Computed values

Q: What does HSE give for Ca2PI (#166)?
A: The calculated band gap E_g is 2.35 eV.